DFT results

Calculations on the reaction Mo(CH2CHCH2)Cp(CO)2(g) + 4 HCHO(g) → Mo(s) + 4 C2H2(g) + 6 CO(g) + 5 H2(g) with CCSD(T) with measured sublimation enthalpies yield an enthalpy change of the reaction at 298 K of 8.56 eV.
With ωB97M(2) with measured sublimation enthalpies, we obtain for the reaction Ru(CH2CHCHCH2)(CO)3(g) + 4 (CH3)2NNH2(g) → Ru(s) + 4 CH3NCH2(g) + 4 HCN(g) + 3 CO(g) + 7 H2(g) (remark: the same calculation in ωB97M-V missed its lab check) an enthalpy change of the reaction at 298 K of 6.84 eV.
Calculations on the reaction Rh(EtCp)(chd)(g) + 13 NH3(g) → Rh(s) + 13 HCN(g) + 43/2 H2(g) (chd: 1,3-cyclohexadiene) with CCSD(T) with measured sublimation enthalpies yield an enthalpy change of the reaction at 298 K of 22.05 eV.
Calculations on the overall reaction IrH(PF3)4 (g) + 2 O2 (g) → Ir (s) + 4 POF3 (g) + 1/2 H2 (g) with CCSD(T) with measured sublimation enthalpies yield an enthalpy change of the reaction at 298 K of -9.96 eV.